Computed values

- SrIrPdGaSn (P4/nmm): r2SCAN meta-GGA plasma energy ħω_p 4.55 eV, rms Fermi velocity ⟨v_F²⟩^(1/2) 5.82 ×10⁵ m/s, ρλ 14.4 ×10⁻¹⁶ Ω m², lowest free-carrier plasma energy 3.22 eV, largest principal value of ω_p 5.09 eV, ρ × λ (best axis) 11.5 ×10⁻¹⁶ Ω m²
- Nd2Ni2Cd (P4/mbm): r2SCAN meta-GGA elastic tensor component C11 96.1 GPa, elastic tensor component C12 61.8 GPa, elastic tensor component C13 59.7 GPa, elastic tensor component C33 100 GPa, elastic tensor component C44 37.2 GPa, elastic tensor component C66 37.7 GPa
- Sc2TiCo5B2 (P4/mbm): r2SCAN meta-GGA ρλ product along the least favorable axis 110 ×10⁻¹⁶ Ω m², current spin polarization 24 %
- Fe5Ni4Cu (P-1): r2SCAN meta-GGA average Bader volume per Fe atom 11.0 Å³, average Bader volume per Ni atom 11.8 Å³, average Bader volume per Cu atom 11.3 Å³